Calculations on Cu$_2$CdSiSe$_4$ [Ama2] with DFT (LDA) yield a density of states within about 0.4 eV of the Fermi level of 0.347 states/eV per atom. With MVS, we obtain for W3InO9 [P6mm] a density of states within about 0.4 eV of the Fermi level of 0.147 states/eV per atom. Calculations on Ta3ReS8 [P-6m2] with rev-vdW-DF2 yield a density of states within about 0.4 eV of the Fermi level of 0.625 states/eV per atom. With DFT-PBEsol, we obtain for TiCoRhSi [Cmmm] a density of states within about 0.4 eV of the Fermi level of 0.657 states/eV per atom. Calculations on Cr$_2$TiW$_2$N$_5$ [P3m1] (ordered, space group P3m1, 5% unlike pairs) with BEEF-vdW (remark: doubtful) yield a density of states within about 0.4 eV of the Fermi level of 0.583 states/eV per atom and a largest spin moment on one atom of 1.191 μB. Calculations on Cr$_3$Rh$_{13}$ [Amm2] with DFT-PBEsol yield a density of states within about 0.4 eV of the Fermi level of 1.172 states/eV per atom, a spin polarisation near the Fermi level of 8.99 % and a largest spin moment on one atom of 1.233 μB. Calculations on Ta4MoRuC2N4 [Cm, monoclinic] ((001) plane strained biaxially by +1.5%) with WC (remark: doubtful: the cells may differ in a second way, such as a distortion that only some of them made, so their differences needn't come from the stated change) yield a density of states within about 0.4 eV of the Fermi level of 0.446 states/eV per atom. Calculations on HfScIr$_2$ [P4$_2$/mmc] ([100] axis strained uniaxially by +3.6%) with DFT (LDA) (remark: doubtful: the cells may differ in a second way, such as a distortion that only some of them made, so their differences needn't come from the stated change) yield a density of states within about 0.4 eV of the Fermi level of 0.581 states/eV per atom. With DFT-r2SCAN, we obtain for V$_2$Ti$_3$Si$_4$ [P2$_1$/c] a density of states within about 0.4 eV of the Fermi level of 0.469 states/eV per atom. With TPSS, we obtain for ordered Ga$_{0.5}$Al$_{0.5}$As$_{0.125}$P$_{0.125}$Sb$_{0.75}$ [Cm] (6 GPa) a density of states within about 0.4 eV of the Fermi level of 0.046 states/eV per atom. With DFT-r2SCAN, we obtain for Sc$_4$Mn$_4$PbSi$_3$ [I4mm] (nonmagnetic calculation) a density of states within about 0.4 eV of the Fermi level of 0.800 states/eV per atom. Calculations on YAu$_2$Cu$_3$O$_6$ [C2/m] (cell parameters taken from YBi$_2$Cu$_3$O$_6$) with DFT-PBEsol yield a density of states within about 0.4 eV of the Fermi level of 0.567 states/eV per atom.